Simulation summary

At the DFT-HSE06 level, C on O's site in HfSiO4 (I41/amd) (with the pure elements as reservoirs) (remark: not checked against measurements) shows a defect formation energy with EF halfway between the VBM and CBM of 8.95 eV, a lowest-formation-energy charge state at midgap of -1 e, a defect formation energy at the valence band maximum (q = +4) of -2.22 eV, a defect formation energy at the valence band maximum (q = 0) of 8.98 eV, a defect formation energy at the valence band maximum (q = -1) of 12.56 eV and a defect formation energy at the valence band maximum (q = -2) of 17.26 eV.